PBEsol on HSE06 geometries gives Y on Al's site next to a vacancy of Al in wurtzite AlN (P63mc) (charge -2, spin 1/2, about Cs symmetry, nucleus: Al with 4 N at 1.86 to 1.92 Å, 1.86 Å from the atom with the most spin, mean of 2 alike) (remark: the isotropic part lacks core polarization) an isotropic component of the aluminum-27 hyperfine interaction of -21.9 MHz and a ²⁷Al dipolar hyperfine coupling b (A_∥ = a_iso + 2b) of 0.80 MHz.